According to LDA, W2CuRh in Pmm2 has a mean atomic volume of 13.7 Å³ per atom.

According to HSE06, MnPt8 in I4/mmm (+4.5% shear strain between [100] and [001]) has a magnetic moment of 0.79 Bohr magnetons per atom.

According to HSE06, Bi2O2S in P-3m1 (-1% biaxial strain in the (0001) plane) has a calculated lowest direct bandgap of 2.907 eV, an elastic strain energy of 1.959 meV atom⁻¹ and an average in-plane stress (tensile positive) of -1.595 GPa.

At the HSE06 level, Hf2NbC3 in P-3m1 shows a compression modulus of 276 GPa.

According to PBEsol, CuHg2AlS4 in I-4 has a mean atomic volume of 21.3 Å³ per atom.

According to WC, NaInSe2 in R-3m has a calculated lowest direct bandgap of 1.196 eV.

According to r2SCAN, SrAlO3 in Pm-3m (remark: without LO-TO splitting) has an ω_max(Γ) of 629 cm⁻¹.

At the r2SCAN level, Nb4N2PAs in P-6m2 shows a mean atomic volume of 13.8 Å³ per atom.

According to PET-MAD-S 1.6 (machine-learned potential), Ga4AlN2P3 in R3m has an elastic stiffness c44 of 54.97 GPa, a ν_VRH of 0.265, an empirically estimated Vickers hardness of 8.945 GPa, a longitudinal acoustic velocity (polycrystalline average) of 6.565 km/s, a vt (polycrystal) of 3.714 km/s and a Debye temperature from elastic wave velocities of 483.0 K.

At the PBEsol level, orthorhombic LaYO3 (+2.4% biaxial strain in the (001) plane, other dimensions held) shows an elastic strain energy of 16.39 meV atom⁻¹ and an average in-plane stress (tensile positive) of 6.937 GPa.

According to r2SCAN, SbTeO in I4/mmm has a density of electronic states g(E) within roughly 0.2 eV on either side of the Fermi level of 0.151 states/eV per atom.

At the PBE0 level, chalcopyrite AgGaS2 in I-42d shows a calculated VBM–CBM gap of 2.92 eV. Experiment gives AgGaS2 (I-42d) a band gap of 2.76 eV (chalcopyrite).

According to PBEsol, Au3AlRh2S6 in C2/m has a mean atomic volume of 18.6 Å³ per atom.

According to PET-MAD-S 1.6 (machine-learned potential), GaAl2As3 in P3m1 (+1% biaxial strain in the (10-10) plane) has an elastic strain energy of 2.090 meV atom⁻¹ and an average in-plane stress (tensile positive) of 1.399 GPa.

At the PET-OMat-S (machine-learned potential) level, MgSnPAs in Cc shows a mean atomic volume of 27.0 Å³ per atom.

At the BEEF-vdW level, Zr4Ag3In in P4/mmm shows a calculated VBM–CBM gap of 0.00 eV.

According to PBEsol, RbBiIn2Cl6 in R3 has a compression modulus of 14 GPa.

According to r2SCAN, CaScAs in P4/nmm (remark: doubtful) has a phonon resistivity ρph perpendicular to c at T = 300 K of 69.61 micro-ohm cm, a phonon-induced electrical resistivity in the c direction at 300 K of 109.6 micro-ohm cm, a λ of 0.205 and an average distance an electron travels between collisions at 300 K of 6.387 nm.

At the SOGGA level, Na2ScO6Cl in R-3 shows a lowest ω_opt(Γ) (< 0 if imaginary) of 86.45 cm⁻¹.

At the HSE06 level, Pb2BeS3 in Immm shows a calculated VBM–CBM gap of 0.00 eV.

According to MS-PBEl, Ag2Ni2AsP in P4mm (on the lattice of Rh2Ni2AsP) has a density of electronic states g(E) within roughly 0.2 eV on either side of the Fermi level of 0.607 states/eV per atom.

According to BEEF-vdW, CaGe3S4 in Pm (+1.2% biaxial strain in the (010) plane) has an elastic strain energy of 1.126 meV atom⁻¹ and an average in-plane stress (tensile positive) of 0.725 GPa.

According to HSE06, MgHgZn3Te5 in R3m has a calculated density of 5.636 g/cm^3, a nearest-neighbor distance averaged over all atoms of 2.693 Å, a unit cell dimension a of 4.443 Å, a unit-cell parameter c of 54.75 Å and a ⟨d⟩ from the Te site to its 4 NNs of 2.728 Å.

At the HSE06 level, Pb3Sn2SeTe4 in R-3m (remark: without LO-TO splitting) shows an ω_max(Γ) of 138 cm⁻¹.

At the SevenNet-l3i5 (machine-learned potential) level, BaCoNiP2 in I-4m2 shows a formation energy of -0.82 eV atom⁻¹.

According to r2SCAN, ordered CdS0.75Se0.25 in Cm has a lowest ω_opt(Γ) (< 0 if imaginary) of 37.94 cm⁻¹.

According to r2SCAN-L, Ag2CdSiSe3Te in Cm has a mean atomic volume of 27.4 Å³ per atom.

According to LDA, ordered CdSe0.5Te0.5 in I-42d (at 2 GPa) has a mean atomic volume of 29.4 Å³ per atom.

At the evGW0@r2SCAN level, Cu2CdSiSe2Te2 in C2 shows a calculated lowest direct bandgap of 0.918 eV.

According to r2SCAN, InAl3PAs3 in Pmm2 (-1% uniaxial strain along [010]) has a unit cell dimension a of 4.051 Å, a b of 4.010 Å, a unit-cell parameter c of 11.53 Å, a calculated density of 4.004 g/cm^3, a nearest-neighbor distance averaged over all atoms of 2.452 Å and a minimum distance from As to its nearest neighbors of 2.445 Å.

According to MACE-MPA-0 (machine-learned potential), Ni5Al in Cmmm (-4.5% uniaxial strain along [001], other dimensions held) has a lowest ω_opt(Γ) (< 0 if imaginary) of 168.9 cm⁻¹.

At the HSE12s level, MgZnPb2As4 in I-4 (+2.4% uniaxial strain along [100], other dimensions held) shows a calculated VBM–CBM gap of 0.00 eV.